Calculated properties

Formula, Case, Theory, Remark, Lower limit of log10 of the uptake-rate ratio Ru(0001)/SiO2 at 150 °C, Lower limit of log10 of the uptake-rate ratio Ru(0001)/SiO2 at 250 °C, "Upper bound for the uptake rate on Ru(0001) relative to that on SiO2, as log10, at 150 °C", "Upper bound for the uptake rate on Ru(0001) relative to that on SiO2, as log10, at 250 °C"
"pair of bare Ru(0001) and, as its reference, amorphous SiO2 with 4.1 OH/nm²", "initial uptake of (benzene)(1,3-cyclohexadiene)ruthenium after the inhibitor bis(dimethylamino)dimethylsilane (100 Pa; a full layer wherever it stays), precursor pressure at the surface 10 Pa", transition-state theory on rev-vdW-DF2//r²SCAN+rVV10 (no better than guessing on published processes), "this method missed its lab check on sticking probabilities; first steps on ideal surfaces, not a film's selectivity; one patch of a glass that a learned potential made; the limits are for a further step that takes 1 s or no time; the slab has a lower form; this approach missed its lab check on selectivity; uptake on Ru(0001) may be too high; uptake on SiO2 is rough", 16.6, 13.5, 22.3, 20.7